Calculated properties

- ordered Ta₀.₅Nb₀.₅P (Cm), V_Nb× center (site 2 of 3), 36-atom supercell: DFT (PBEsol) (remark: doubtful) total spin moment ms of the cell 0.126 μ_B, largest atomic spin magnetic moment 0.010 μ_B
- OsS2 (Pnnm), (100) surface, 13.5 Å film: DFT (r2SCAN) surface energy σ 2.2 J/m²
- PtSe₂Te₂Ti (P3̄m1), Bi_Pt center, 1-in-4 replacement: rev-vdW-DF2 substitution energy E_sub 2.0 eV
- CoNi (Fd3̄m), (001) facet, 5.2 Å slab: DFT (PBEsol) workfunction 5.0 eV
- AlCl₃ (C2/m), 2D sheet, thickness 1 layer: r²SCAN+D4 IP 8.3 eV
- NbSi₄Y (Amm2): PET-OMAD-S (machine-learned potential) formation energy per atom -0.6 eV atom⁻¹
- SSeW (Cm), 2D sheet, 2 layers thick: HSE06@PBE (remark: doubtful) IP 5.3 eV
- Ga2AsSb (P3m1), neutral Ga vacancy (next to 1 As and 3 Sb), 36-atom cell, from the pure elements: PET-MAD-S 1.6 (machine-learned potential) formation enthalpy 2.2 eV